Within DFT (PBEsol), La2InSi2 [Immm, orthorhombic] is found to have a heat of formation of -0.67 eV/atom.
Within SCAN, Si5Sn [I-4m2, tetragonal] (remark: doubtful: it includes the strain energy of another functional's geometry) is found to have a heat of formation of 0.11 eV/atom.
Ba3In4O9 [R3, rhombohedral] was studied in mBEEF (remark: doubtful: it includes the strain energy of another functional's geometry), where its heat of formation equals -2.22 eV/atom.
K2Li4AsSb [Pmm2, orthorhombic] was studied in PET-MAD-S 1.6 (machine-learned potential), where its heat of formation equals -0.70 eV/atom.